We ran r2SCAN+U on Cu₃Co₃Te₂O₁₆ (P1) and found that its 5p orbital population per Te atom (occupied states) is 1.3, its centroid of the occupied Te 5p PDOS (E_VBM = 0) is -6.09 eV, its 2p orbital population per O atom (occupied states) is 4.9 and its centroid of the occupied O 2p PDOS (E_VBM = 0) is -3.45 eV.
We ran r2SCAN+rVV10 on K2TcI2Br4 (C2/m) and found that its 4p orbital population per Br atom (occupied states) is 5.4 and its centroid of the occupied Br 4p PDOS (E_VBM = 0) is -1.84 eV.
We ran r2SCAN+rVV10 on intermetallic Ba₃Ca₂Bi₄ (C2/m) and found that its 5p orbital population per Ba atom (occupied states) is 6.0, its mean energy of the filled barium 5p states measured from the Fermi level is -13.60 eV, its 6s orbital population per Bi atom (occupied states) is 1.8, its mean energy of the filled bismuth 6s states measured from the Fermi level is -9.73 eV, its 6p orbital population per Bi atom (occupied states) is 4.6 and its mean energy of the filled bismuth 6p states measured from the Fermi level is -1.15 eV.
When intermetallic Hf₈RhPd₃ (P4/mmm) is calculated with DFT-r2SCAN, the 5d orbital population per Hf atom (occupied states) is 3.0, the mean energy of the filled hafnium 5d states measured from the Fermi level is -1.88 eV, the 4d orbital population per Rh atom (occupied states) is 8.3, the mean energy of the filled rhodium 4d states measured from the Fermi level is -3.10 eV, the 4d orbital population per Pd atom (occupied states) is 9.2 and the mean energy of the filled palladium 4d states measured from the Fermi level is -3.92 eV.